Calculated properties

| formula | theory | remark | result |
|---|---|---|---|
| amorphous W70Si30 | DFT-r2SCAN | a learned potential made the glass | isochoric specific heat capacity from harmonic phonons at 100 K 0.106 J g⁻¹ K⁻¹; isochoric specific heat capacity from harmonic phonons at 150 K 0.134 J g⁻¹ K⁻¹; isochoric specific heat capacity from harmonic phonons at 200 K 0.150 J g⁻¹ K⁻¹; isochoric specific heat capacity from harmonic phonons at 250 K 0.159 J g⁻¹ K⁻¹; isochoric specific heat capacity from harmonic phonons at 300 K 0.165 J g⁻¹ K⁻¹; isochoric specific heat capacity from harmonic phonons at 400 K 0.172 J g⁻¹ K⁻¹ |
| glassy Fe–Co–Ta–B (49 at.% Fe, 27 at.% Co, 18 at.% Ta and 6 at.% B) | DFT-r2SCAN | a learned potential made the glass | isochoric specific heat capacity from harmonic phonons at 100 K 0.181 J g⁻¹ K⁻¹; isochoric specific heat capacity from harmonic phonons at 150 K 0.238 J g⁻¹ K⁻¹; isochoric specific heat capacity from harmonic phonons at 200 K 0.268 J g⁻¹ K⁻¹; isochoric specific heat capacity from harmonic phonons at 250 K 0.285 J g⁻¹ K⁻¹; isochoric specific heat capacity from harmonic phonons at 300 K 0.296 J g⁻¹ K⁻¹; isochoric specific heat capacity from harmonic phonons at 400 K 0.307 J g⁻¹ K⁻¹ |
| Si-Ca-O-N glass (cation ratio Si:Ca = 91:9, N/(N+O) = 0.12) | r²SCAN+rVV10 | a learned potential made the glass; the cells have voids | isochoric specific heat capacity from harmonic phonons at 500 K 0.955 J g⁻¹ K⁻¹; isochoric specific heat capacity from harmonic phonons at 600 K 1.02 J g⁻¹ K⁻¹ |
| Si0.696C0.217N0.087:H glass (8 at.% H, 2.580 g/cm3) | r²SCAN+rVV10 | a learned potential made the glass | isochoric specific heat capacity from harmonic phonons at 100 K 0.229 J g⁻¹ K⁻¹; isochoric specific heat capacity from harmonic phonons at 150 K 0.399 J g⁻¹ K⁻¹; isochoric specific heat capacity from harmonic phonons at 200 K 0.544 J g⁻¹ K⁻¹; isochoric specific heat capacity from harmonic phonons at 250 K 0.660 J g⁻¹ K⁻¹; isochoric specific heat capacity from harmonic phonons at 300 K 0.751 J g⁻¹ K⁻¹; isochoric specific heat capacity from harmonic phonons at 400 K 0.875 J g⁻¹ K⁻¹ |
| glassy Co–Fe–B (70 at.% Co, 6 at.% Fe and 24 at.% B) | DFT-r2SCAN | a learned potential made the glass | isochoric specific heat capacity from harmonic phonons at 100 K 0.225 J g⁻¹ K⁻¹; isochoric specific heat capacity from harmonic phonons at 150 K 0.323 J g⁻¹ K⁻¹; isochoric specific heat capacity from harmonic phonons at 200 K 0.384 J g⁻¹ K⁻¹; isochoric specific heat capacity from harmonic phonons at 250 K 0.423 J g⁻¹ K⁻¹; isochoric specific heat capacity from harmonic phonons at 300 K 0.449 J g⁻¹ K⁻¹; isochoric specific heat capacity from harmonic phonons at 400 K 0.479 J g⁻¹ K⁻¹ |
| amorphous Sb39Ag5Se56 | r²SCAN+rVV10 | a learned potential made the glass | isochoric specific heat capacity from harmonic phonons at 100 K 0.200 J g⁻¹ K⁻¹; isochoric specific heat capacity from harmonic phonons at 150 K 0.227 J g⁻¹ K⁻¹; isochoric specific heat capacity from harmonic phonons at 200 K 0.239 J g⁻¹ K⁻¹; isochoric specific heat capacity from harmonic phonons at 250 K 0.245 J g⁻¹ K⁻¹; isochoric specific heat capacity from harmonic phonons at 300 K 0.249 J g⁻¹ K⁻¹; isochoric specific heat capacity from harmonic phonons at 400 K 0.252 J g⁻¹ K⁻¹ |
| an amorphous solid of 20.0% Ge, 8.0% Se, 72.0% Te by atoms | r²SCAN+rVV10 | a learned potential made the glass | isochoric specific heat capacity from harmonic phonons at 500 K 0.219 J g⁻¹ K⁻¹; isochoric specific heat capacity from harmonic phonons at 600 K 0.220 J g⁻¹ K⁻¹ |
| Si-Al-O-N glass (cation ratio Si:Al = 72:28, N/(N+O) = 0.37) | r²SCAN+rVV10 | a learned potential made the glass | isochoric specific heat capacity from harmonic phonons at 100 K 0.214 J g⁻¹ K⁻¹; isochoric specific heat capacity from harmonic phonons at 150 K 0.372 J g⁻¹ K⁻¹; isochoric specific heat capacity from harmonic phonons at 200 K 0.511 J g⁻¹ K⁻¹; isochoric specific heat capacity from harmonic phonons at 250 K 0.629 J g⁻¹ K⁻¹; isochoric specific heat capacity from harmonic phonons at 300 K 0.729 J g⁻¹ K⁻¹; isochoric specific heat capacity from harmonic phonons at 400 K 0.877 J g⁻¹ K⁻¹ |
| Si-B-Al-Y-O-N glass (cation ratio Si:B:Al:Y = 54:21:16:9, N/(N+O) = 0.47) | r²SCAN+rVV10 | a learned potential made the glass | isochoric specific heat capacity from harmonic phonons at 100 K 0.214 J g⁻¹ K⁻¹; isochoric specific heat capacity from harmonic phonons at 150 K 0.358 J g⁻¹ K⁻¹; isochoric specific heat capacity from harmonic phonons at 200 K 0.485 J g⁻¹ K⁻¹; isochoric specific heat capacity from harmonic phonons at 250 K 0.594 J g⁻¹ K⁻¹; isochoric specific heat capacity from harmonic phonons at 300 K 0.686 J g⁻¹ K⁻¹; isochoric specific heat capacity from harmonic phonons at 400 K 0.825 J g⁻¹ K⁻¹ |
| ZrTiHfAlOx glass (Zr:Ti:Hf:Al = 33:30:23:14) | r²SCAN+rVV10 | a learned potential made the glass | isochoric specific heat capacity from harmonic phonons at 100 K 0.165 J g⁻¹ K⁻¹; isochoric specific heat capacity from harmonic phonons at 150 K 0.262 J g⁻¹ K⁻¹; isochoric specific heat capacity from harmonic phonons at 200 K 0.341 J g⁻¹ K⁻¹; isochoric specific heat capacity from harmonic phonons at 250 K 0.401 J g⁻¹ K⁻¹; isochoric specific heat capacity from harmonic phonons at 300 K 0.445 J g⁻¹ K⁻¹; isochoric specific heat capacity from harmonic phonons at 400 K 0.502 J g⁻¹ K⁻¹ |
| amorphous Ge13Se65Te22 | r²SCAN+rVV10 | a learned potential made the glass | isochoric specific heat capacity from harmonic phonons at 500 K 0.276 J g⁻¹ K⁻¹; isochoric specific heat capacity from harmonic phonons at 600 K 0.277 J g⁻¹ K⁻¹ |
| Si-Y-B-O-N glass (cation ratio Si:Y:B = 55:40:5, N/(N+O) = 0.43) | r²SCAN+rVV10 | a learned potential made the glass | isochoric specific heat capacity from harmonic phonons at 500 K 0.686 J g⁻¹ K⁻¹; isochoric specific heat capacity from harmonic phonons at 600 K 0.723 J g⁻¹ K⁻¹ |
| SnInGeOx glass (Sn:In:Ge = 50:30:20) | r²SCAN+rVV10 | a learned potential made the glass | isochoric specific heat capacity from harmonic phonons at 500 K 0.458 J g⁻¹ K⁻¹; isochoric specific heat capacity from harmonic phonons at 600 K 0.474 J g⁻¹ K⁻¹ |
| SiCN glass (atomic ratio Si:C:N = 9:85:6, 3.176 g/cm3) | r²SCAN+rVV10 | a learned potential made the glass; the glass is under strong stress | isochoric specific heat capacity from harmonic phonons at 500 K 1.15 J g⁻¹ K⁻¹; isochoric specific heat capacity from harmonic phonons at 600 K 1.30 J g⁻¹ K⁻¹ |
| amorphous Fe57B20Hf13W10 | DFT-r2SCAN | a learned potential made the glass | isochoric specific heat capacity from harmonic phonons at 100 K 0.163 J g⁻¹ K⁻¹; isochoric specific heat capacity from harmonic phonons at 150 K 0.219 J g⁻¹ K⁻¹; isochoric specific heat capacity from harmonic phonons at 200 K 0.252 J g⁻¹ K⁻¹; isochoric specific heat capacity from harmonic phonons at 250 K 0.273 J g⁻¹ K⁻¹; isochoric specific heat capacity from harmonic phonons at 300 K 0.287 J g⁻¹ K⁻¹; isochoric specific heat capacity from harmonic phonons at 400 K 0.304 J g⁻¹ K⁻¹ |
| Si–Te–Se glass (21 at.% Si, 49 at.% Te and 30 at.% Se) | r²SCAN+rVV10 | a learned potential made the glass | isochoric specific heat capacity from harmonic phonons at 100 K 0.185 J g⁻¹ K⁻¹; isochoric specific heat capacity from harmonic phonons at 150 K 0.216 J g⁻¹ K⁻¹; isochoric specific heat capacity from harmonic phonons at 200 K 0.234 J g⁻¹ K⁻¹; isochoric specific heat capacity from harmonic phonons at 250 K 0.245 J g⁻¹ K⁻¹; isochoric specific heat capacity from harmonic phonons at 300 K 0.252 J g⁻¹ K⁻¹; isochoric specific heat capacity from harmonic phonons at 400 K 0.259 J g⁻¹ K⁻¹ |